Computed values

Crystal, Case, Theory, Remark, Result
the Al adatom on Al-terminated D019 Al3Y(10-11), "ideal cut, lowest-energy termination", r²SCAN + transition-state theory with r²SCAN vibrations, this method missed its lab check on pure metals' adatoms; this ideal face wouldn't be stable in equilibrium, "log₁₀(D_∥ / cm² s⁻¹) of the defect at 300 °C, parallel to [010] -9.6"
the gas-phase reaction Al(N(CH3)2)2Cp → Al(CH3NCH2)Cp + HN(CH3)2, -, optB88-vdW//PBE0-D3(BJ), not checked against measurements, ΔH_r(T = 298 K) 239.4 kJ mol⁻¹